- a-Ta2O5 (4.7 OH nm⁻²) bearing Mo(cht)(CO)2* from Mo(cht)(CO)3 → Mo(cht)(CO)2* + CO, reaction Mo(cht)(CO)2* + H2 → Mo(cht)(CO)2(H2) (which leaves the surface), cell footprint 1.27 nm², gas pressure set to 10 Pa: transition-state theory on rev-vdW-DF2//r2SCAN+rVV10 (remark: not checked against measurements; one patch of a glass that a learned potential made; the slab has a lower form) k_B T² d ln k/dT for the reaction from the adsorbed state at 250 °C 0.77 eV, common logarithm of the forward reaction rate coefficient (per second, from the adsorbed state) at 250 °C 5.4, log10 of the back-reaction rate constant in s⁻¹ at 250 °C 9.7, Arrhenius activation energy for product desorption into the gas phase at 250 °C 0.88 eV, log10[k_des(product) (s⁻¹)] at 250 °C 10.2, log10 of the reaction probability at 250 °C -8.8
- clean TiN(100), reaction [C7H5O2]* + Ru(tmm)(CO)3 → [C7H5O2]Ru(tmm)(CO)2* + CO (Ru(tmm)(CO)3 = tricarbonyl(trimethylenemethane)ruthenium) at a full inhibitor layer of benzoic acid (bound by PhCOOH → C7H5O2* + ½ H2; 5.6 per nm²), 1.78 nm² surface unit cell: rev-vdW-DF2//r2SCAN+rVV10 (remark: not checked against measurements; a structure isn't fully relaxed; from a constrained structure, not a true saddle; its electronic state is in doubt; other bonds change too) E_TS − E(separated reactants) 15.65 eV, activation energy E_a referenced to the adsorbed state 15.98 eV
- clean Ru(0001), reaction Al(iBu)3 → C12H26Al* + H* (by C-H scission; Al(iBu)3 = triisobutylaluminium) at a full inhibitor layer of aniline (bound by aniline → C6H6N* + ½ H2; 1.9 per nm²), cell footprint 1.57 nm², gas pressure set to 10 Pa: transition-state theory on optB88-vdW//r2SCAN+rVV10 (remark: not checked against measurements; with estimated vibrations) k_B T² d ln k/dT for the reaction from the adsorbed state at 250 °C 1.37 eV, common logarithm of the forward reaction rate coefficient (per second, from the adsorbed state) at 250 °C -0.1, log10 of the back-reaction rate constant in s⁻¹ at 250 °C 4.9, log10 of the reaction probability at 250 °C -0.1
- disordered RuO2 layer on Ru(0001), with 3.8 OH per nm² (a model of ruthenium's native oxide), carrying the product of O-H* + Mo(NMe2)4 → O-Mo(NMe2)3* + HNMe2, H2 adsorbed, 1.57 nm² cell: transition-state theory on r2SCAN+rVV10 (remark: not checked against measurements; one patch of a glass that a learned potential made; the precursor's own reaction is doubtful) Arrhenius activation energy of molecular desorption at 250 °C 0.00 eV, log10 of the desorption prefactor of the molecularly adsorbed species in s⁻¹ at 250 °C 12.5, common logarithm of k_des in s⁻¹ for the molecularly adsorbed species leaving intact at 150 °C 12.5, common logarithm of k_des in s⁻¹ for the molecularly adsorbed species leaving intact at 250 °C 12.5, common logarithm of k_des in s⁻¹ for the molecularly adsorbed species leaving intact at 350 °C 12.5, common logarithm of k_des in s⁻¹ for the molecularly adsorbed species leaving intact at 450 °C 12.5
- clean TiSi2(001) with the C54 structure, reaction C2H5O* → C2H4O + H* at a full inhibitor layer of ethanol (bound by EtOH → C2H5O* + H*; 5.1 per nm²), 1.57 nm² surface unit cell: optB88-vdW//r2SCAN+rVV10 (remark: r2SCAN+rVV10 missed its lab check on layers' densities and losses; the slab has a lower form) ΔE_r (products adsorbed on the surface) 1.55 eV, reaction energy ΔE, products fully separated 2.41 eV, ΔE_des (gaseous product) 0.85 eV
- Si(100)-(2×1):Cl with one Cl per dimer atom, reaction MoOCl4 → MoOCl4 (which only trades Cl with the surface, and is left with no bond to it), cell footprint 1.18 nm², gas pressure set to 10 Pa: transition-state theory on r2SCAN+rVV10 (remark: this method missed its lab check on sticking probabilities; a product has no bond to the surface, and might desorb; the product can fall back, so it assumes a further step that takes 1 s; the saddle covers only part of the step) log10 of the net rate per site in s⁻¹ at 150 °C, for this reaction in the absence of competing ones -10.0, log10 of the net rate per site in s⁻¹ at 250 °C, for this reaction in the absence of competing ones -10.5, log10 of the net rate per site in s⁻¹ at 350 °C, for this reaction in the absence of competing ones -10.8, log10 of the net rate per site in s⁻¹ at 450 °C, for this reaction in the absence of competing ones -11.0
- clean W(110), reaction C5H7N2* + H2 → IMe + H* at a full inhibitor layer of 1,3-dimethylimidazol-2-ylidene (bound by IMe → C5H7N2* + ½ H2; 3.4 per nm²), 1.48 nm² surface unit cell: optB88-vdW//r2SCAN+rVV10 (remark: r2SCAN+rVV10 missed its lab check on layers' densities and losses; the saddle may be that of another motion) activation energy E_a referenced to the adsorbed state 0.46 eV, E_TS − E(separated reactants) 0.40 eV, largest local barrier along the path, from an on-path minimum 1.07 eV
- clean Cu(111), inhibitor layer of CF3C2H4SH (bound by CF3C2H4SH → C3H4SF3* + ½ H2), 1.48 nm² surface unit cell: optB88-vdW//r2SCAN+rVV10 (remark: r2SCAN+rVV10 missed its lab check on layers' densities and losses) differential reaction energy per molecule between coverages of 0 and 0.7 nm⁻² -1.13 eV